Q: What does DD-PBE0 on HSE06 geometries give for substitutional yttrium on the silicon site (Y_Si) in low quartz (SiO2) (charge 0, spin 1/2, about C1 symmetry, nucleus: O with 1 Si at 1.67 Å and 1 Y at 2.59 Å, with the most spin)?
A: The isotropic ¹⁷O hyperfine coupling a is -55.1 MHz, the axial ¹⁷O hyperfine coupling b (A∥ = a + 2b) is -137 MHz, the quadrupole coupling eQVzz/h of ¹⁷O is -15.8 MHz and the net spin on the atom (in its Voronoi cell) is 0.945 electrons.

Task: estimate the PBEsol on HSE06 geometries result for a hafnium-site vacancy (V_Hf) in monoclinic HfO2 [P21/c] (charge -1, spin 1/2, about C1 symmetry, nucleus: O with 3 Hf at 2.06 to 2.09 Å, 2.89 Å from the atom with the most spin) (remark: the state is in doubt).
Answer: isotropic ¹⁷O hyperfine coupling a -3.70 MHz, axial ¹⁷O hyperfine coupling b (A∥ = a + 2b) -3.41 MHz, quadrupole coupling eQVzz/h of ¹⁷O 0.78 MHz and net spin on the atom (in its Voronoi cell) 0.020 electrons

Q: What does PBEsol on HSE06 geometries give for substitutional iron on the zinc site (Fe_Zn) in wurtzite ZnO [P63mc] (charge +1, spin 5/2, about C3v symmetry, nucleus: O with 4 Zn at 1.96 to 1.98 Å, 4.95 Å from the atom with the most spin, mean of 9 alike)?
A: The isotropic ¹⁷O hyperfine coupling a is -0.47 MHz, the axial ¹⁷O hyperfine coupling b (A∥ = a + 2b) is -0.24 MHz, the quadrupole coupling eQVzz/h of ¹⁷O is -0.32 MHz and the net spin on the atom (in its Voronoi cell) is 0.005 electrons.

Task: estimate the r²SCAN on HSE06 geometries result for an oxygen divacancy (V_O–V_O) in sinoite (Si2N2O) (charge +1, spin 1/2, about Cs symmetry, nucleus: O with 2 Si at 1.63 to 1.64 Å, 3.68 Å from the atom with the most spin, mean of 2 alike) (remark: this charge is never the stable one; in a test radical the isotropic part was over 25% off the all-electron value).
Answer: isotropic ¹⁷O hyperfine coupling a -3.60 MHz and axial ¹⁷O hyperfine coupling b (A∥ = a + 2b) -0.50 MHz

Task: estimate the PBEsol on HSE06 geometries result for a vacancy of Al in α-Al2O3 [R-3c] (charge -2, spin 1/2, about C1 symmetry, nucleus: O with 3 Al at 1.87 to 1.99 Å, with the most spin).
Answer: isotropic ¹⁷O hyperfine coupling a -24.4 MHz, axial ¹⁷O hyperfine coupling b (A∥ = a + 2b) -83.1 MHz, quadrupole coupling eQVzz/h of ¹⁷O -7.44 MHz and net spin on the atom (in its Voronoi cell) 0.543 electrons

Q: What does PBEsol on HSE06 geometries give for substitutional mercury on the gallium site (Hg_Ga) in InGaZnO4 [P2/m] (Ga and Zn ordered in rows, charge 0, spin 1/2, about Cs symmetry, nucleus: O with 1 Ga at 1.93 Å, 2 Zn at 2.07 Å and 1 Hg at 2.18 Å, with the most spin)?
A: The isotropic ¹⁷O hyperfine coupling a is -23.7 MHz, the axial ¹⁷O hyperfine coupling b (A∥ = a + 2b) is -31.3 MHz, the quadrupole coupling eQVzz/h of ¹⁷O is -2.89 MHz and the net spin on the atom (in its Voronoi cell) is 0.195 electrons.

Task: estimate the HSE06 result for a hafnium–oxygen divacancy (V_Hf–V_O) in HfZrO4 [Pc] (polar orthorhombic phase, Hf and Zr in alternate (001) planes, charge -3, spin 1/2, on the O site with 2 Hf and 1 Zr at a mean 2.11 Å, about C1 symmetry, nucleus: O with 1 Hf at 1.94 Å and 1 Zr at 1.99 Å, 3.07 Å from the atom with the most spin).
Answer: isotropic ¹⁷O hyperfine coupling a -9.43 MHz, axial ¹⁷O hyperfine coupling b (A∥ = a + 2b) -1.38 MHz, quadrupole coupling eQVzz/h of ¹⁷O -0.88 MHz, field-gradient asymmetry η 0.72, net spin on the atom (in its Voronoi cell) 0.036 electrons and net s spin on the atom (in its PAW sphere) 0.001 electrons

Task: estimate the PBEsol on HSE06 geometries result for a vacancy of Ti in tetragonal SrTiO3 [I4/mcm] (charge -1, spin 1/2, about C1 symmetry, nucleus: O with 1 O at 1.32 Å and 2 Sr at 2.49 to 2.50 Å, part of the defect and with the most spin) (remark: this charge is never the stable one; the state is in doubt; some of the distortion may be the host's own).
Answer: isotropic ¹⁷O hyperfine coupling a -23.0 MHz, axial ¹⁷O hyperfine coupling b (A∥ = a + 2b) -78.3 MHz, quadrupole coupling eQVzz/h of ¹⁷O 14.8 MHz and net spin on the atom (in its Voronoi cell) 0.469 electrons

Task: estimate the r²SCAN on HSE06 geometries result for substitutional nitrogen on the oxygen site next to an oxygen-site vacancy (N_O–V_O) in hafnon (HfSiO4) (charge +2, spin 1/2, about Cs symmetry, nucleus: O with 1 Si at 1.63 Å and 2 Hf at 2.14 to 2.19 Å, 2.95 Å from the atom with the most spin, mean of 2 alike) (remark: in a test radical the isotropic part was over 25% off the all-electron value).
Answer: isotropic ¹⁷O hyperfine coupling a -1.65 MHz and axial ¹⁷O hyperfine coupling b (A∥ = a + 2b) -1.32 MHz

Task: estimate the r²SCAN on HSE06 geometries result for substitutional aluminum on the titanium site (Al_Ti) in rutile TiO2 (charge +1, spin 1, about Cs symmetry, nucleus: O with 2 Ti at 1.90 to 2.01 Å and 1 Al at 1.91 Å, 2.68 Å from the atom with the most spin) (remark: in a test radical the isotropic part was over 25% off the all-electron value).
Answer: isotropic ¹⁷O hyperfine coupling a -7.59 MHz and axial ¹⁷O hyperfine coupling b (A∥ = a + 2b) 2.68 MHz

Task: estimate the PBEsol on HSE06 geometries result for substitutional carbon on the oxygen site (C_O) in MgO [Fm-3m] (charge +2, spin 1, about C2v symmetry, nucleus: O with 1 C at 1.39 Å and 4 Mg at 1.96 to 2.38 Å, 1.39 Å from the atom with the most spin) (remark: this charge is never the stable one).
Answer: isotropic ¹⁷O hyperfine coupling a -4.37 MHz, axial ¹⁷O hyperfine coupling b (A∥ = a + 2b) 11.2 MHz, quadrupole coupling eQVzz/h of ¹⁷O -7.41 MHz and net spin on the atom (in its Voronoi cell) 0.267 electrons

Q: What does r²SCAN on HSE06 geometries give for substitutional fluorine on the oxygen site next to a tin-site vacancy (F_O–V_Sn) in tetragonal rutile SnO2 (charge -2, spin 1/2, about C1 symmetry, nucleus: O with 2 Sn at 2.07 to 2.10 Å, with the most spin) (remark: in a test radical the isotropic part was over 25% off the all-electron value)?
A: The isotropic ¹⁷O hyperfine coupling a is -101 MHz and the axial ¹⁷O hyperfine coupling b (A∥ = a + 2b) is -126 MHz.

Task: estimate the DD-PBE0 on HSE06 geometries result for substitutional arsenic on the zirconium site (As_Zr) in monoclinic ZrO2 (charge -2, spin 1/2, about C1 symmetry, nucleus: O with 3 Zr at 2.06 to 2.16 Å, 2.97 Å from the atom with the most spin) (remark: this charge is never the stable one).
Answer: isotropic ¹⁷O hyperfine coupling a -12.4 MHz, axial ¹⁷O hyperfine coupling b (A∥ = a + 2b) -1.77 MHz, quadrupole coupling eQVzz/h of ¹⁷O 0.87 MHz and net spin on the atom (in its Voronoi cell) 0.020 electrons

Task: estimate the PBEsol on HSE06 geometries result for substitutional copper on the gallium site (Cu_Ga) in beta-Ga2O3 (charge -1, spin 1/2, on the Ga site with 6 O at a mean 2.00 Å, about C1 symmetry, nucleus: O with 2 Ga at 1.80 to 1.89 Å and 1 Cu at 2.05 Å, 2.05 Å from the atom with the most spin).
Answer: isotropic ¹⁷O hyperfine coupling a -17.6 MHz, axial ¹⁷O hyperfine coupling b (A∥ = a + 2b) -8.97 MHz and net spin on the atom (in its Voronoi cell) 0.052 electrons

Task: estimate the r²SCAN on HSE06 geometries result for an oxygen-site vacancy next to the hydrogen interstitial (V_O–H_i) in hexagonal La2O3 (charge -2, spin 3/2, on the O site with 4 La at a mean 2.39 Å, about C3v symmetry, nucleus: O with 4 La at 2.33 to 2.43 Å, 4.65 Å from the atom with the most spin, mean of 6 alike) (remark: the ground state is unsure; in a test radical the isotropic part was over 25% off the all-electron value).
Answer: isotropic ¹⁷O hyperfine coupling a -0.97 MHz and axial ¹⁷O hyperfine coupling b (A∥ = a + 2b) -0.63 MHz